DFT results

[PBE+D3(BJ)] Al2NP (P3m1): calculated band gap = 0.0 eV
[PBEsol] InAlAsSb(11-20) (R3m, rhombohedral), 6.5 Å thick film: calculated band gap = 0.2 eV
[WC] Ti (Fm-3m), (110) surface, 14.3 Å film: calculated band gap = 0.0 eV; vs experiment: bulk Ti (P63/mmc): band gap = 0 eV (a metal, no gap)
[PBEsol] YCu2Ge2 (I4/mmm), (100) surface, 8.0 Å film: calculated band gap = 0.0 eV